Calculated properties

## P4O6 (P2_1/m)
DFT-HSE06 results
theoretical band gap: 4.8 eV

## C7H10O4S2 (Cc)
DFT-HSE06 results
theoretical band gap: 4.4 eV

## CsMo2O2(PO4)(P2O7) (P2/c)
DFT-HSE06 results
theoretical band gap: 3.1 eV

## cesium gold hydride Cs6AuH5 (C2/m)
DFT-HSE06 results
theoretical band gap: 2.9 eV

## RbLi2Br3 (Immm)
DFT-HSE06 results
theoretical band gap: 5.5 eV

## BaCeCuTeS2 (Cmcm)
r²SCAN+rVV10 results
theoretical band gap: 0.5 eV

## cesium gold bromide CsAuBr2 (R-3m)
DFT-HSE06 results
theoretical band gap: 4.5 eV

## cerium holmium nitride Ce5Ho3N8 (R-3m)
DFT-HSE06 results
remark: 4f levels left out
theoretical band gap: 0.0 eV

## K2UBr4Cl2 (C2/m)
DFT-HSE06 results
theoretical band gap: 3.0 eV

## palladium scandium oxide Pd2Sc2O7 (Fd-3m)
DFT-HSE06 results
theoretical band gap: 3.1 eV

## Tl3SeF (P21/m)
DFT-HSE06 results
theoretical band gap: 0.5 eV

## barium cobalt oxide Ba2CoO4 (P2_1/c)
DFT-HSE06 results
theoretical band gap: 3.1 eV

## strontium vanadium nitride Sr5V2N6 (C2/c)
DFT-r2SCAN results
theoretical band gap: 0.5 eV

## palladium iridium telluride Pd2IrTe4 (C2/m)
DFT-r2SCAN results
theoretical band gap: 0.0 eV

## Sc4ZnIn3 intermetallic (P4/mmm)
DFT-r2SCAN results
theoretical band gap: 0.0 eV

## Nb2Co3Rh3 (Pmmm)
DFT-r2SCAN results
theoretical band gap: 0.0 eV

## barium nickel oxide BaNiO2 (Cmcm)
DFT-HSE06 results
theoretical band gap: 2.7 eV

## C2F4 (P2_1/c)
DFT-HSE06 results
theoretical band gap: 6.6 eV

## Tl2VSe2F (P21/m)
DFT-HSE06 results
theoretical band gap: 1.2 eV

## calcioaravaipaite (Ca2PbAlF9)
DFT-HSE06 results
theoretical band gap: 7.4 eV

## Sr2Cu2TeSF2 (P4mm)
DFT-HSE06 results
theoretical band gap: 2.3 eV

## EuGe2VO7 (C2)
DFT-HSE06 results
theoretical band gap: 1.0 eV

## potassium cerium chromium oxide KCeCr2O8 (P-3m1)
DFT-HSE06 results
theoretical band gap: 1.9 eV

## FrPaBr6 (R-3m)
DFT-HSE06 results
theoretical band gap: 3.4 eV